r2SCAN meta-GGA run on Hf2CoGa8 (P4/mmm) finished: formation energy per atom = -0.36 eV per atom